First-principles data

LAK on r2SCAN geometries run on amorphous InGaZnO4, In atom (bonded to 6 O at 2.08 to 2.44 Å), quenched structure 6, no defects (remark: such values missed their lab check, which had only other elements; a learned potential made the glass) finished: ¹¹⁵In quadrupolar coupling constant C_Q = 172 MHz